Computed values

DFT-HSE06 predicts that Pd on Ti's site in rutile TiO2 [P42/mnm] (charge +1, spin 1/2, about C1 symmetry, nucleus: Ti with 6 O at 1.82 to 2.19 Å, 2.19 Å from the atom with the most spin) (remark: not checked against measurements; a lower, rearranged state exists) has a quadrupole coupling eQVzz/h of ⁴⁷Ti of -19.8 MHz and a field-gradient asymmetry η of 0.83.

DD-PBE0 on HSE06 geometries predicts that Ti replacing B in cubic boron nitride (charge 0, spin 1/2, about D2d symmetry, nucleus: Ti with 4 N at 1.85 Å, part of the defect and with the most spin) (remark: not checked against measurements) has a quadrupole coupling eQVzz/h of ⁴⁷Ti of 41.5 MHz.

r2SCAN on HSE06 geometries predicts that a complex of an interstitial H atom and Al replacing Ti in antiferrodistortive strontium titanium oxide (charge +1, spin 1/2, about C1 symmetry, nucleus: Ti with 6 O at 1.84 to 2.17 Å, 2.17 Å from the atom with the most spin) (remark: some of the distortion may be the host's own) has a quadrupole coupling eQVzz/h of ⁴⁷Ti of 17.3 MHz and a net spin on the atom (in its Voronoi cell) of -0.010 electrons.